Computed values

r2SCAN+rVV10 run on NMe3 adsorbed on α-quartz SiO2(0001) with 9.7 geminal silanols per nm², not dissociated, surface concentration 0.70E14 cm-2 finished: shortest O-H···N hydrogen bond length, from surface H to acceptor N = 1.43 angstrom, largest change in carbon-nitrogen bond length on adsorption = 0.016 angstrom